Simulation summary

When polar orthorhombic (Pca21) Hf0.5Zr0.5O2 with Ge on 6.25% of the cation sites ((111) film at -2% biaxial strain, one quasi-random Hf15Zr15Ge2O64 cell, uniform polarization reversal through the tetragonal structure) is calculated with LDA (remark: the same calculation in r2SCAN+rVV10 missed its lab check; the tetragonal structure is distorted; real films switch at far lower fields), the intrinsic coercive field for forward switching, from the steepest slope of the energy path is 13.6 MV/cm and the backward-switching intrinsic Ec, from the steepest gradient of the energy–polarization path is 9.9 MV/cm.

We ran r2SCAN+rVV10 on Y,Nb-codoped polar orthorhombic ZrO2 (Pca2₁) with 6.25% Y and 6.25% Nb on the cation sites ((001) layer under equibiaxial strain of -2%, one Zr28Y2Nb2O64 special quasi-random cell, domain-wall-free polarization reversal through the tetragonal phase) (remark: this method missed its lab check; real films switch at far lower fields) and found that its intrinsic coercive field for forward switching, from the steepest slope of the energy path is 9.8 MV/cm and its backward-switching intrinsic Ec, from the steepest gradient of the energy–polarization path is 9.9 MV/cm.

We ran r2SCAN+rVV10 on polar orthorhombic (Pca21) ZrO2 with Sc on 6.25% of the cation sites and compensating vacancies on 1.56% of the O sites ((111) film at +3% biaxial strain, one quasi-random Zr30Sc2O63 cell, uniform polarization reversal with oxygen crossing the cation planes, through Pbcm) (remark: this method missed its lab check; the polar phase is strongly distorted; real films switch at far lower fields) and found that its intrinsic coercive field for forward switching, from the steepest slope of the energy path is 15.8 MV/cm and its backward-switching intrinsic Ec, from the steepest gradient of the energy–polarization path is 16.2 MV/cm.

When orthorhombic Pca2_1 ZrO2:Ge with Ge on 6.25% of cation sites and the dopants put into adjacent cation planes in turn, the planes normal to the polar phase's c axis (polarization flipped uniformly in a stress-free Zr30Ge2O64 cell, polar layers and nonpolar spacers trading roles) is calculated with LDA (remark: the same calculation in r2SCAN+rVV10 missed its lab check; real films switch at far lower fields), the intrinsic coercive field for forward switching, from the steepest slope of the energy path is 7.9 MV/cm and the backward-switching intrinsic Ec, from the steepest gradient of the energy–polarization path is 8.5 MV/cm.

We ran r2SCAN+rVV10 on wurtzite Al0.75Sc0.25N with 8.33% B on the cation sublattice ((0001) layer under equibiaxial strain of +1%, one Al32Sc12B4N48 special quasi-random cell, domain-wall-free polarity inversion through the h-BN-like layered structure) (remark: this method missed its lab check; real films switch at far lower fields) and found that its intrinsic coercive field for forward switching, from the steepest slope of the energy path is 17.5 MV/cm and its backward-switching intrinsic Ec, from the steepest gradient of the energy–polarization path is 22.2 MV/cm.

When polar orthorhombic ZrO2 (space group Pca2₁) ((001) film at +2% in-plane biaxial strain, single-domain switching, polar and nonpolar (spacer) layers trading places) is calculated with r2SCAN+rVV10 (remark: this method missed its lab check; real films switch at far lower fields), the intrinsic coercive field for forward switching, from the steepest slope of the energy path is 9.6 MV/cm and the backward-switching intrinsic Ec, from the steepest gradient of the energy–polarization path is 9.5 MV/cm.

When polar orthorhombic (Pca21) Hf0.5Zr0.5O2 with Ca on 3.12% of the cation sites and compensating vacancies on 1.56% of the O sites ((001) film at -2% biaxial strain, one quasi-random Zr16Hf15CaO63 cell, uniform polarization reversal through the tetragonal structure) is calculated with r²SCAN (remark: the same calculation in r2SCAN+rVV10 missed its lab check; real films switch at far lower fields), the intrinsic coercive field for forward switching, from the steepest slope of the energy path is 10.7 MV/cm and the backward-switching intrinsic Ec, from the steepest gradient of the energy–polarization path is 8.6 MV/cm.

When orthorhombic Pca2_1 HfO2:Ce with Ce on 12.5% of cation sites and the dopants put into adjacent cation planes in turn, the planes normal to the polar phase's c axis (polarization flipped uniformly in a stress-free Hf28Ce4O64 cell, polar layers and nonpolar spacers trading roles) is calculated with r²SCAN (remark: the same calculation in r2SCAN+rVV10 missed its lab check; another path to the same state is lower; real films switch at far lower fields), the intrinsic coercive field for forward switching, from the steepest slope of the energy path is 11.0 MV/cm and the backward-switching intrinsic Ec, from the steepest gradient of the energy–polarization path is 11.0 MV/cm.

We ran LDA on polar orthorhombic (Pca21) ZrO2 with Sn on 6.25% of the cation sites and uncompensated vacancies on 1.56% of the O sites (stress-free, one quasi-random Zr30Sn2O63 cell, uniform polarization reversal with the polar and spacer layers swapping roles) (remark: the same calculation in r2SCAN+rVV10 missed its lab check; real films switch at far lower fields) and found that its intrinsic coercive field for forward switching, from the steepest slope of the energy path is 8.8 MV/cm and its backward-switching intrinsic Ec, from the steepest gradient of the energy–polarization path is 6.5 MV/cm.

When the polar Pca2₁ phase of Hf0.5Zr0.5O2 with 6.25 cat.% Ti (Hf15Zr15Ti2O64 SQS (one configuration), (111) film strained biaxially by -3%, collective polarization reversal with role reversal of polar and spacer layers) is calculated with r2SCAN+rVV10 (remark: this method missed its lab check; real films switch at far lower fields), the intrinsic coercive field for forward switching, from the steepest slope of the energy path is 9.5 MV/cm and the backward-switching intrinsic Ec, from the steepest gradient of the energy–polarization path is 9.3 MV/cm.

We ran LDA on Pca2_1 HfO2:(Al,Ti) with 6.25% Al and 3.12% Ti on the cation sublattice and 1.56% charge-compensating V_O on the O sublattice (zero external stress, single Hf29Al2TiO63 SQS cell, concerted ferroelectric switching by O migration across the cation layers via Pbcm) (remark: the same calculation in r2SCAN+rVV10 missed its lab check; real films switch at far lower fields) and found that its intrinsic coercive field for forward switching, from the steepest slope of the energy path is 19.0 MV/cm and its backward-switching intrinsic Ec, from the steepest gradient of the energy–polarization path is 16.2 MV/cm.

When the polar Pca2₁ phase of Hf0.5Zr0.5O2 with 6.25 cat.% Te (σ = 0, one Hf15Zr15Te2O64 SQS supercell, coherent polarization reversal with polar/spacer layer exchange) is calculated with r2SCAN+rVV10 (remark: this method missed its lab check; another path to the same state is lower; real films switch at far lower fields), the intrinsic coercive field for forward switching, from the steepest slope of the energy path is 16.4 MV/cm and the backward-switching intrinsic Ec, from the steepest gradient of the energy–polarization path is 15.4 MV/cm.